amorphous Si46Y37Al11La6 oxide
functional: a learned potential
mass density (ρ): 3.782 g/cc
total atom concentration: 73.344 atoms/nm³
average coordination number of the cations: 5.220

a-(Al2O3)0.43(Sc2O3)0.223(MgO)0.347
functional: a learned potential
mass density (ρ): 3.197 g/cc
total atom concentration: 86.060 atoms/nm³
average coordination number of the cations: 4.909

amorphous Ta92Ti8 oxide
functional: r2SCAN+rVV10
remark: a learned potential made the glass
mass density (ρ): 7.173 g/cc
modulus of elasticity in tension: 87.771 GPa
average coordination number of the cations: 5.582
bond length (mean): 1.956 Å
ΔE_form: -3.033 eV per atom

amorphous Sn31Zn30Mg24Ga15 oxide
functional: r2SCAN+rVV10
remark: a learned potential made the glass
mass density (ρ): 5.44 g/cc